Relaxed structures from a DFT study of Ti on W's site at the ⟨100⟩ edge dislocation in W (Im-3m)

They can include metastable forms and reference structures, such as a clean host or a free molecule. Learned potentials proposed many of the starting structures, and made any amorphous part.

The defect in the dipole's cell (TiW587), relaxed in PBEsol with the first 380 atoms held:
588
Lattice="33.445 0 0 0.0809 31.2054 2.2307 0 0 8.9226" pbc="T T T"
W 2.45 0.112 2.232
W 15.821 0.064 2.232
W 5.795 0.27 2.232
W 12.425 0.322 2.232
W 9.115 0.389 2.233
W 24.232 1.835 2.231
W 20.968 1.888 2.232
W 27.504 1.912 2.231
W 30.802 2.045 2.232
W 17.658 2.068 2.232
W 0.664 2.185 2.232
W 3.999 2.333 2.232
W 14.274 2.309 2.232
W 7.396 2.539 2.232
W 10.779 2.627 2.232
W 22.636 4.068 2.231
W 25.859 4.076 2.231
W 19.402 4.161 2.232
W 29.096 4.163 2.231
W 16.137 4.323 2.232
W 32.348 4.284 2.231
W 2.171 4.414 2.232
W 12.809 4.541 2.233
W 5.481 4.56 2.232
W 8.957 4.834 2.232
W 21.084 6.326 2.231
W 24.266 6.288 2.231
W 27.449 6.329 2.231
W 17.896 6.437 2.232
W 30.641 6.422 2.231
W 0.392 6.541 2.232
W 14.69 6.59 2.232
W 3.595 6.667 2.232
W 11.393 6.681 2.233
W 6.807 6.814 2.232
W 22.718 8.534 2.231
W 25.854 8.534 2.232
W 19.59 8.608 2.232
W 28.993 8.598 2.231
W 16.487 8.743 2.232
W 32.126 8.707 2.232
W 1.792 8.837 2.232
W 13.454 8.913 2.232
W 4.85 8.987 2.232
W 7.802 9.185 2.233
W 10.563 9.183 2.232
W 21.205 10.814 2.231
W 24.3 10.77 2.231
W 27.401 10.803 2.231
W 18.135 10.932 2.232
W 30.495 10.9 2.231
W 0.12 11.032 2.232
W 15.109 11.109 2.232
W 3.159 11.185 2.232
W 12.132 11.34 2.232
W 6.156 11.366 2.233
W 9.147 11.52 2.232
W 31.969 13.237 2.232
W 16.683 13.304 2.232
W 1.557 13.392 2.232
W 13.679 13.516 2.232
W 4.576 13.559 2.232
W 7.603 13.698 2.233
W 10.657 13.694 2.232
W 33.437 15.603 2.232
W 3.022 15.76 2.233
W 6.063 15.893 2.233
W 9.124 15.944 2.233
W 12.184 15.875 2.233
W 1.46 17.969 2.232
W 4.512 18.101 2.233
W 13.72 18.072 2.232
W 7.584 18.179 2.233
W 10.661 18.172 2.233
W 2.935 20.306 2.233
W 6.028 20.403 2.233
W 9.13 20.437 2.233
W 12.224 20.392 2.233
W 4.436 22.608 2.233
W 7.576 22.673 2.232
W 10.712 22.672 2.233
W 2.789 24.784 2.233
W 5.981 24.877 2.233
W 9.164 24.918 2.233
W 12.345 24.88 2.233
W 1.082 26.922 2.233
W 4.334 27.044 2.233
W 14.027 27.045 2.232
W 7.571 27.131 2.233
W 10.794 27.138 2.233
W 32.765 29.021 2.232
W 15.771 29.138 2.232
W 2.628 29.161 2.232
W 5.926 29.295 2.233
W 12.462 29.318 2.232
W 9.198 29.371 2.233
W 17.608 31.142 2.232
W 30.98 31.095 2.232
W 0.782 0.036 4.463
W 4.119 0.189 4.463
W 14.101 0.205 4.463
W 7.46 0.346 4.463
W 10.766 0.388 4.463
W 22.601 1.844 4.462
W 25.863 1.861 4.462
W 19.317 1.969 4.462
W 29.15 1.976 4.462
W 32.454 2.115 4.462
W 15.971 2.182 4.463
W 2.324 2.257 4.463
W 5.684 2.424 4.463
W 12.457 2.529 4.462
W 9.075 2.605 4.463
W 21.022 4.102 4.462
W 24.245 4.059 4.462
W 27.475 4.113 4.462
W 17.77 4.238 4.462
W 30.719 4.221 4.462
W 0.532 4.348 4.462
W 14.488 4.428 4.463
W 3.808 4.481 4.462
W 7.179 4.674 4.463
W 10.594 4.912 4.462
W 22.674 6.297 4.462
W 25.855 6.3 4.462
W 19.489 6.374 4.462
W 29.042 6.37 4.462
W 16.29 6.512 4.463
W 32.237 6.48 4.462
W 1.988 6.603 4.462
W 5.187 6.731 4.463
W 13.061 6.655 4.463
W 8.479 6.904 4.462
W 24.284 8.525 4.462
W 21.151 8.563 4.462
W 27.423 8.559 4.462
W 30.56 8.65 4.462
W 18.032 8.67 4.462
W 0.24 8.77 4.463
W 14.951 8.826 4.463
W 3.329 8.908 4.463
W 11.968 9.009 4.462
W 6.335 9.067 4.464
W 9.197 9.36 4.463
W 22.75 10.782 4.462
W 25.85 10.777 4.462
W 28.95 10.845 4.462
W 19.666 10.865 4.462
W 16.614 11.014 4.463
W 32.033 10.962 4.462
W 1.644 11.107 4.463
W 13.614 11.212 4.463
W 4.661 11.273 4.463
W 7.637 11.475 4.463
W 10.658 11.481 4.463
W 0.043 13.313 4.463
W 15.179 13.408 4.463
W 3.068 13.475 4.463
W 6.085 13.639 4.463
W 12.176 13.619 4.463
W 9.13 13.722 4.463
W 1.507 15.683 4.463
W 4.54 15.831 4.463
W 13.7 15.797 4.463
W 7.59 15.933 4.464
W 10.656 15.926 4.463
W 2.984 18.04 4.463
W 12.194 18.133 4.463
W 6.046 18.15 4.464
W 9.123 18.187 4.464
W 4.48 20.361 4.463
W 7.579 20.429 4.463
W 10.68 20.424 4.464
W 2.869 22.557 4.463
W 6.007 22.647 4.463
W 12.279 22.643 4.463
W 9.146 22.681 4.463
W 4.387 24.836 4.464
W 7.574 24.906 4.463
W 10.756 24.91 4.463
W 2.711 26.986 4.463
W 5.955 27.093 4.463
W 9.185 27.148 4.463
W 12.408 27.104 4.463
W 0.975 29.091 4.463
W 4.28 29.231 4.463
W 14.113 29.237 4.463
W 7.566 29.345 4.463
W 10.829 29.363 4.463
W 32.647 31.17 4.463
W 2.45 0.112 6.693
W 15.821 0.064 6.694
W 5.795 0.27 6.694
W 12.425 0.322 6.694
W 9.115 0.389 6.694
W 24.232 1.835 6.693
W 20.968 1.888 6.693
W 27.504 1.912 6.693
W 30.802 2.045 6.693
W 17.658 2.068 6.693
W 0.664 2.185 6.693
W 3.999 2.333 6.693
W 14.274 2.309 6.694
W 7.396 2.539 6.694
W 10.779 2.627 6.694
W 22.636 4.068 6.693
W 25.859 4.076 6.693
W 19.402 4.161 6.693
W 29.096 4.163 6.693
W 16.137 4.323 6.693
W 32.348 4.284 6.693
W 2.171 4.414 6.693
W 12.809 4.541 6.694
W 5.481 4.56 6.694
W 8.957 4.834 6.694
W 21.084 6.326 6.693
W 24.266 6.288 6.693
W 27.449 6.329 6.693
W 17.896 6.437 6.693
W 30.641 6.422 6.693
W 0.392 6.541 6.693
W 14.69 6.59 6.693
W 3.595 6.667 6.693
W 11.393 6.681 6.694
W 6.807 6.814 6.693
W 22.718 8.534 6.693
W 25.854 8.534 6.693
W 19.59 8.608 6.693
W 28.993 8.598 6.693
W 16.487 8.743 6.693
W 32.126 8.707 6.693
W 1.792 8.837 6.693
W 13.454 8.913 6.693
W 4.85 8.987 6.694
W 7.802 9.185 6.694
W 10.563 9.183 6.694
W 21.205 10.814 6.693
W 24.3 10.77 6.692
W 27.401 10.803 6.693
W 18.135 10.932 6.693
W 30.495 10.9 6.693
W 0.12 11.032 6.693
W 15.109 11.109 6.693
W 3.159 11.185 6.693
W 12.132 11.34 6.693
W 6.156 11.366 6.694
W 9.147 11.52 6.694
W 31.969 13.237 6.693
W 16.683 13.304 6.693
W 1.557 13.392 6.693
W 13.679 13.516 6.694
W 4.576 13.559 6.694
W 7.603 13.698 6.694
W 10.657 13.694 6.694
W 33.437 15.603 6.694
W 3.022 15.76 6.694
W 6.063 15.893 6.694
W 9.124 15.944 6.694
W 12.184 15.875 6.694
W 1.46 17.969 6.694
W 4.512 18.101 6.694
W 13.72 18.072 6.694
W 7.584 18.179 6.694
W 10.661 18.172 6.694
W 2.935 20.306 6.694
W 6.028 20.403 6.694
W 9.13 20.437 6.694
W 12.224 20.392 6.694
W 4.436 22.608 6.694
W 7.576 22.673 6.694
W 10.712 22.672 6.694
W 2.789 24.784 6.694
W 5.981 24.877 6.694
W 9.164 24.918 6.694
W 12.345 24.88 6.694
W 1.082 26.922 6.694
W 4.334 27.044 6.694
W 14.027 27.045 6.694
W 7.571 27.131 6.694
W 10.794 27.138 6.694
W 32.765 29.021 6.693
W 15.771 29.138 6.694
W 2.628 29.161 6.694
W 5.926 29.295 6.694
W 12.462 29.318 6.694
W 9.198 29.371 6.694
W 17.608 31.142 6.693
W 30.98 31.095 6.693
W 0.782 0.036 8.924
W 4.119 0.189 8.924
W 14.101 0.205 8.925
W 7.46 0.346 8.925
W 10.766 0.388 8.925
W 22.601 1.844 8.924
W 25.863 1.861 8.924
W 19.317 1.969 8.924
W 29.15 1.976 8.924
W 32.454 2.115 8.924
W 15.971 2.182 8.924
W 2.324 2.257 8.924
W 5.684 2.424 8.925
W 12.457 2.529 8.924
W 9.075 2.605 8.925
W 21.022 4.102 8.924
W 24.245 4.059 8.924
W 27.475 4.113 8.924
W 17.77 4.238 8.924
W 30.719 4.221 8.924
W 0.532 4.348 8.924
W 14.488 4.428 8.925
W 3.808 4.481 8.924
W 7.179 4.674 8.924
W 10.594 4.912 8.924
W 22.674 6.297 8.924
W 25.855 6.3 8.924
W 19.489 6.374 8.924
W 29.042 6.37 8.923
W 16.29 6.512 8.924
W 32.237 6.48 8.924
W 1.988 6.603 8.924
W 5.187 6.731 8.925
W 13.061 6.655 8.925
W 8.479 6.904 8.924
W 24.284 8.525 8.924
W 21.151 8.563 8.924
W 27.423 8.559 8.924
W 30.56 8.65 8.924
W 18.032 8.67 8.924
W 0.24 8.77 8.924
W 14.951 8.826 8.924
W 3.329 8.908 8.924
W 11.968 9.009 8.924
W 6.335 9.067 8.925
W 9.196 9.36 8.925
W 22.75 10.782 8.924
W 25.85 10.777 8.924
W 28.95 10.845 8.924
W 19.666 10.865 8.924
W 16.614 11.014 8.925
W 32.033 10.962 8.924
W 1.644 11.107 8.925
W 13.614 11.212 8.924
W 4.661 11.273 8.925
W 7.637 11.475 8.925
W 10.658 11.481 8.925
W 0.043 13.313 8.925
W 15.179 13.408 8.924
W 3.068 13.475 8.924
W 6.085 13.639 8.925
W 12.176 13.619 8.925
W 9.13 13.722 8.925
W 1.507 15.683 8.924
W 4.54 15.831 8.924
W 13.7 15.797 8.924
W 7.59 15.933 8.924
W 10.656 15.926 8.924
W 2.984 18.04 8.924
W 12.194 18.133 8.924
W 6.046 18.15 8.924
W 9.123 18.187 8.924
W 4.48 20.361 8.924
W 7.579 20.429 8.924
W 10.68 20.424 8.924
W 2.869 22.557 8.924
W 6.007 22.647 8.924
W 12.279 22.643 8.924
W 9.146 22.681 8.924
W 4.387 24.836 8.924
W 7.574 24.906 8.924
W 10.756 24.91 8.924
W 2.711 26.986 8.924
W 5.955 27.093 8.924
W 9.185 27.148 8.924
W 12.408 27.104 8.924
W 0.975 29.091 8.924
W 4.28 29.231 8.924
W 14.113 29.237 8.924
W 7.566 29.345 8.924
W 10.829 29.363 8.924
W 32.647 31.17 8.924
W 22.769 13.034 2.231
W 25.846 13.027 2.231
W 19.71 13.135 2.232
W 28.918 13.105 2.232
W 21.246 15.334 2.23
W 24.305 15.261 2.231
W 27.367 15.315 2.23
W 30.407 15.448 2.232
W 18.221 15.506 2.232
W 15.21 15.703 2.232
W 22.774 17.514 2.232
W 25.825 17.507 2.233
W 28.851 17.648 2.23
W 19.754 17.694 2.23
W 31.871 17.815 2.232
W 16.749 17.903 2.231
W 24.284 19.692 2.223
W 27.273 19.84 2.232
W 21.301 19.87 2.232
W 30.269 20.023 2.231
W 18.323 20.099 2.231
W 33.309 20.175 2.232
W 15.296 20.275 2.232
W 22.878 22.022 2.231
W 25.622 22.012 2.227
W 28.575 22.219 2.228
W 19.983 22.294 2.229
W 31.635 22.37 2.231
W 1.303 22.5 2.232
W 16.946 22.464 2.231
W 13.84 22.599 2.232
W 26.612 24.387 2.232
W 22.043 24.516 2.215
W 29.829 24.539 2.232
W 18.744 24.616 2.232
W 33.035 24.666 2.232
W 15.535 24.769 2.232
W 24.452 26.371 2.233
W 27.939 26.641 2.229
W 20.627 26.662 2.23
W 31.255 26.792 2.232
W 17.296 26.883 2.232
W 22.648 28.585 2.231
W 26.028 28.663 2.23
W 19.159 28.896 2.231
W 29.427 28.872 2.232
W 24.314 30.818 2.231
W 21.003 30.888 2.231
W 27.633 30.936 2.232
W 24.307 13.018 4.462
W 21.236 13.074 4.462
W 27.384 13.057 4.462
W 18.192 13.212 4.462
W 30.446 13.166 4.462
W 22.773 15.279 4.462
W 25.84 15.27 4.462
W 19.73 15.41 4.462
W 28.889 15.374 4.462
W 31.923 15.524 4.463
W 16.715 15.604 4.462
W 24.299 17.481 4.462
W 21.255 17.588 4.462
W 27.344 17.566 4.462
W 30.36 17.734 4.462
W 18.253 17.801 4.462
W 33.386 17.895 4.462
W 15.239 17.996 4.463
W 22.775 19.72 4.462
W 25.792 19.723 4.462
W 28.766 19.936 4.462
W 19.82 19.997 4.462
W 31.784 20.101 4.462
W 1.396 20.245 4.463
W 16.818 20.193 4.462
W 13.764 20.342 4.463
W 24.237 21.839 4.462
W 27.085 22.139 4.462
W 21.474 22.198 4.462
W 30.093 22.299 4.462
W 18.486 22.38 4.462
W 33.186 22.437 4.463
W 15.401 22.537 4.463
W 24.942 24.302 4.463
W 20.374 24.547 4.462
W 28.232 24.473 4.462
W 31.437 24.603 4.463
W 1.192 24.727 4.463
W 17.143 24.694 4.462
W 13.941 24.833 4.462
W 22.809 26.313 4.463
W 26.241 26.531 4.462
W 29.616 26.724 4.462
W 18.949 26.776 4.462
W 32.895 26.858 4.463
W 15.662 26.968 4.463
W 24.35 28.602 4.462
W 20.969 28.682 4.463
W 27.742 28.78 4.462
W 31.103 28.949 4.462
W 17.461 29.024 4.462
W 22.662 30.821 4.462
W 25.968 30.859 4.462
W 19.327 31.002 4.462
W 29.309 31.016 4.462
W 22.769 13.034 6.693
W 25.846 13.027 6.693
W 19.71 13.135 6.693
W 28.918 13.105 6.692
W 21.246 15.334 6.694
W 24.305 15.261 6.693
W 27.367 15.315 6.694
W 30.407 15.448 6.693
W 18.221 15.506 6.693
W 15.21 15.703 6.693
W 22.774 17.514 6.692
W 25.825 17.507 6.69
W 28.851 17.648 6.694
W 19.754 17.694 6.694
W 31.871 17.815 6.693
W 16.749 17.903 6.693
W 24.284 19.692 6.701
W 27.274 19.84 6.691
W 21.301 19.87 6.692
W 30.269 20.023 6.694
W 18.323 20.099 6.693
W 33.309 20.175 6.693
W 15.296 20.275 6.693
W 22.878 22.021 6.693
W 25.622 22.012 6.696
W 28.575 22.219 6.696
W 19.983 22.294 6.696
W 31.636 22.37 6.694
W 1.303 22.5 6.693
W 16.946 22.464 6.693
W 13.84 22.599 6.693
W 26.612 24.387 6.692
W 22.044 24.516 6.707
W 29.829 24.539 6.694
W 18.744 24.616 6.693
W 33.035 24.666 6.693
W 15.535 24.769 6.693
W 24.452 26.371 6.691
W 27.939 26.642 6.695
W 20.628 26.662 6.694
W 31.255 26.792 6.694
W 17.296 26.883 6.693
W 22.648 28.585 6.693
W 26.028 28.663 6.694
W 19.159 28.896 6.693
W 29.427 28.872 6.693
W 24.314 30.819 6.692
W 21.003 30.888 6.693
W 27.633 30.936 6.692
W 24.307 13.02 8.923
W 21.236 13.074 8.923
W 27.384 13.057 8.923
W 18.192 13.213 8.924
W 30.446 13.167 8.924
W 22.773 15.281 8.923
W 25.84 15.274 8.923
W 19.731 15.411 8.923
W 28.889 15.375 8.923
W 31.923 15.524 8.924
W 16.715 15.604 8.924
W 24.299 17.484 8.923
W 21.261 17.598 8.923
W 27.338 17.576 8.923
W 30.358 17.733 8.924
W 18.254 17.801 8.923
W 33.385 17.895 8.924
W 15.239 17.996 8.924
W 22.78 19.743 8.923
W 25.787 19.736 8.923
W 28.769 19.936 8.923
W 19.818 19.998 8.923
W 31.785 20.101 8.924
W 1.396 20.245 8.924
W 16.818 20.193 8.923
W 13.764 20.342 8.924
Ti 24.224 21.842 8.923
W 27.067 22.139 8.923
W 21.483 22.204 8.924
W 30.094 22.299 8.924
W 18.486 22.38 8.924
W 33.187 22.437 8.924
W 15.401 22.537 8.924
W 24.96 24.286 8.924
W 20.368 24.549 8.923
W 28.239 24.471 8.923
W 31.437 24.603 8.924
W 1.191 24.727 8.924
W 17.141 24.694 8.924
W 13.941 24.833 8.924
W 22.812 26.312 8.924
W 26.222 26.516 8.924
W 29.612 26.724 8.924
W 18.946 26.777 8.923
W 32.895 26.858 8.924
W 15.662 26.968 8.924
W 24.352 28.602 8.923
W 20.969 28.683 8.924
W 27.742 28.78 8.923
W 31.104 28.949 8.924
W 17.46 29.024 8.923
W 22.662 30.822 8.923
W 25.968 30.86 8.923
W 19.327 31.002 8.924
W 29.307 31.015 8.924
